[DFT-r2SCAN] P substituting for Ni at the Σ5 (210)[001] symmetric tilt grain boundary in fluorite NiSi2, most stable site, one solute atom per 1.30 nm² (remark: a lower, rearranged form isn't counted): closest P-Ni separation at the solute atom = 2.28 Å, closest P-Si separation at the solute atom = 2.31 Å, Q_Bader(P solute) = -0.81 e, V_Voronoi of the P solute = 14.1 Å³